Compound	Space group	Functional	Formation enthalpy [eV atom⁻¹]
Nb3V3AlSn	R3, no. 146	r2SCAN+rVV10	-0.1
TaNb3AsP3	Pmm2	OFR2	-1.0
MgPbF6	R-3, no. 148	r2SCAN+SOC	-2.7
Ga5As4P	Imm2	DFT-r2SCAN	-0.5